First-principles data

* AlN (aluminum nitride), sulfur substituting for nitrogen, charge 0, spin 1/2, about Cs symmetry, nucleus: Al with 4 N at 1.90 to 1.93 Å, 2.66 Å from the atom with the most spin, mean of 2 alike: HSE (remark: the isotropic part lacks core polarization) principal ²⁷Al hyperfine value (smallest in size) 2.95 MHz, principal ²⁷Al hyperfine value (middle in size) 3.08 MHz, principal ²⁷Al hyperfine value (largest in size) 31.4 MHz